First-principles data

When a Ga atom (neighbours O at 1.79, 1.79, 1.88 and 1.95 Å; nearest metal Ga at 2.62 Å; 2.44 Å from the defect) at an O vacancy (charge +2; the missing O was bonded to 2 Ga and 1 Zn; nearest metals Zn at 2.1 Å, Ga at 2.4 Å, Ga at 2.6 Å, Ga at 2.9 Å and Ga at 3.2 Å) in amorphous Ga-Zn oxide (Ga:Zn = 5:1) is calculated with r2SCAN ΔSCF (remark: not checked against measurements; a learned potential made the glass; without the cell's charged background, about 0.2 eV higher per unit of positive charge), the Ga 2p core-level binding energy shift relative to the Ga average in the defect-free film is 0.62 eV.
We ran HSE06-D3(BJ)//r2SCAN+rVV10 on a neutral Pb atom on Si's site in chlorine-terminated Si(110) surface (1.25 nm² cell) (remark: r2SCAN+rVV10 missed its lab check; includes the strain of a crowded layer) and found that its ΔE_seg(L6→L1, the top layer), negative for favourable segregation is 0.42 eV, its ΔE_seg(L6→L2), negative for favourable segregation is -0.02 eV, its ΔE_seg(L6→L3), negative for favourable segregation is -0.04 eV and its ΔE(6→4), negative when favorable is -0.04 eV.
We ran r2SCAN+rVV10 on the band of the antisymmetric Ge-H stretch of GeH3 bonded to Ge (2 modes per cell) at the reacting site after the step Ge2H6(g) → GeH3* + GeH3* (at two bonded surface atoms (bare Ge and bare Ge)) on otherwise H-covered Si(110) (1.3 nm² cell) (remark: not checked against measurements; the product may have lower forms) and found that its absolute IR intensity A per cell (E-field perpendicular to the surface) is 1.4 km/mol.
We ran PBEsol ΔSCF on r2SCAN+rVV10 geometries on a Si atom (in a molecule with no bond to the surface; bonded to N and 3 C) of intact adsorbed SiMe3(NH2) on hydroxylated α-cristobalite SiO2(101) (single silanols, 4.9 OH/nm²) (coverage 0.61 per nm²) (remark: its lab check passed, but had no case like this) and found that its Si 2p3/2 core-level binding energy (CLBE, from the surface's pre-adsorption vacuum level, aligned to one measured peak) is 106.10 eV and its Si 2p3/2 core-level shift with respect to the substrate line is -2.30 eV.